CsBC8 (P63/mmc, no. 194)
functional: r2SCAN
ρ: 2.61 g/cc
signed distance to the hull of all other phases (positive above): 14 meV per atom
cohesive energy per atom: 6.90 eV per atom
DOS at EF: 0.01 per eV per atom

CrSi2-type TaGe2
functional: PBEsol
ρ: 11.42 g/cc
signed distance to the hull of all other phases (positive above): -73 meV per atom
DOS at EF: 0.41 per eV per atom
measured: density 11.28 g/cm³ (CrSi2 type, pycnometric)